splitting of the germanium–hydrogen bond of GeH2(SiH3)–H (a cluster mimicking SiGe) by the HF2⁻ anion in water, direct reaction in 1 M etchant without forming an adduct, 3 extra explicit solvent waters / ωB97M-V/SMD//B3LYP-D4 (remark: this method missed its lab check; ωB97M-V's barriers for Ge and SiGe are far above those from measured etch rates) / largest free energy barrier at 25 °C measured from the reactants or any preceding minimum 129.6 kJ mol⁻¹ / lg(k/s⁻¹) per bond from Eyring theory at 25 °C and c(etchant) = 1 mol/L -9.9 / Eyring log(k_2/M⁻¹ s⁻¹) per bond at 25 °C and infinite dilution -9.9
clean (101) facet of anatase-phase TiO2, ordered monolayer of the amine C4H11N (R-NH2 → RNH2*, R = butyl), 3.45 molecules/nm², 2 per cell / optB88-vdW on rev-vdW-DF2 geometries (remark: not checked against measurements) / per-molecule reaction energy ΔE_r (from the uncoated surface and gaseous reactant, ΔE_r < 0 favorable) -1.68 eV
Cl on O's site in amorphous In-Ga-Zn oxide (In:Ga:Zn = 1:1:2), charge -1, as a chloride ion, with two electrons trapped near it, with Cl bonded to In at 2.45 Å, Zn at 2.75 Å, In at 2.79 Å / r2SCAN (remark: a learned potential made the glass) / highest harmonic wavenumber of the defect with the host atoms frozen 272 1/cm / net Bader charge of that chlorine atom -0.65 e
non-crystalline In-Ga oxide of metal composition In:Ga = 1:5, In atom (bonded to 5 O at 2.08 to 2.26 Å), defect-free, melt-quenched sample 1 / r2SCAN with semicore states (remark: such values missed their lab check, which had only other elements; a learned potential made the glass) / indium-115 quadrupolar coupling C_Q -325 MHz